Within BEEF-vdW, Pb3Sn2SeTe4 (No. 139) is found to have a computed minimum direct band gap of 0.164 eV.
The (010) surface of Mg2AgInS4 (Cm) (10.1 Å film) was studied in DFT-PBEsol, where its ionization potential equals 5.54 eV.
A neutral C vacancy (next to 6 Ta) in ZrTaC2 (R-3m) (32-atom cell) was studied in DFT-r2SCAN, where its average nearest-neighbor outward relaxation at the defect site equals 0.056 Å and its largest host-atom relaxation distance equals 0.060 Å.
Within DFT-r2SCAN, InGa2AlAs4 (No. 12) (remark: doubtful) is found to have an average DOS within approximately ±0.4 eV of the Fermi level of 0.345 states/eV per atom.
A slab cut parallel to the (001) plane of VMo11 (approximately 13 Å thick, {110} in cubic notation) was studied in DFT-r2SCAN, where its average DOS within approximately ±0.2 eV of the Fermi level equals 0.662 states/eV per atom.
Gold at the palladium position (6-fold site) in MgPd3O6 (No. 65) (1 in every 12 substituted) was studied in DFT-PBEsol (remark: doubtful), where its total magnetic moment per cell equals 0.332 Bohr magnetons and its highest spin moment of any atom equals 0.086 Bohr magnetons.
Within DFT-PBEsol, oxygen at the carbon position in orthorhombic Mo2C (1 in every 8 substituted) is found to have an average DOS within approximately ±0.4 eV of the Fermi level of 0.602 states/eV per atom.
Within DFT-r2SCAN, a neutral iron vacancy (site 3 of 3) in V2Fe3Pt3 (No. 47) (supercell size: 32 atoms) (remark: doubtful) is found to have an average DOS within approximately ±0.4 eV of the Fermi level of 0.655 states/eV per atom, a near-E_F spin polarization of -73.06 %, a total magnetic moment per cell of 12.76 Bohr magnetons and a highest spin moment of any atom of 3.086 Bohr magnetons.
Gold at the zinc position (site 2 of 2) in CdHgZnS3 (No. 25) (1 in every 4 substituted) was studied in DFT-r2SCAN (remark: doubtful), where its total magnetic moment per cell equals 0.111 Bohr magnetons and its highest spin moment of any atom equals 0.027 Bohr magnetons.
the CsTl2NbTe4 (001) surface (No. 121) (film thickness 4.5 Å) was studied in DFT-r2SCAN, where its ionization potential equals 5.58 eV.
BeGaSiN3 (Cc) was studied in SCAN (remark: doubtful: it includes the strain energy of another functional's geometry), where its formation energy from the elements equals -1.06 eV per atom.
Within DFT-PBEsol, the VSnO2 (11-20) surface (No. 166) (film thickness 7.6 Å) (remark: doubtful: the cells may be in different spin or electronic states, so their differences needn't come from the stated change) is found to have a total magnetic moment per atom of 0.20 Bohr magnetons per atom.